crystal; space group; case; method; remark; surface energy [J/m²]
Heusler Zr2TiAl(110) surface; -; 7.2 Å film; HSEsol; doubtful: it includes the strain energy of another functional's geometry; 1.94
L21 YAg2In(110) surface; -; 7.3 Å film; MS-PBEl; doubtful: it includes the strain energy of another functional's geometry; 1.02
Y5Ir4In(110) surface; #123; 4.7 Å film; rev-vdW-DF2; doubtful: it includes the strain energy of another functional's geometry; 1.28
ZrNiSi2; Cmcm; (001) surface, 9.6 Å film; BEEF-vdW; doubtful: it includes the strain energy of another functional's geometry; 1.53